Crystal; Symmetry; Functional; Result
Hf5VPd4; Cmmm, #65; r²SCAN; average nearest-neighbor distance around Hf (CN = 8) 2.903 angstrom
ordered Hf0.5Ti0.5Te3; Pm, #6; r2SCAN+D3(BJ); "average nearest-neighbor distance around Hf (CN = 8) 2.989 angstrom; average nearest-neighbor distance around Ti (CN = 8) 2.920 angstrom"
Mg3Hf2TiIr3Al3; Imm2; r²SCAN; average nearest-neighbor distance around Hf (CN = 8) 2.775 angstrom
Hf2TiRu3Fe3Ge3; Imm2, #44; r²SCAN; average nearest-neighbor distance around Hf (CN = 8) 2.633 angstrom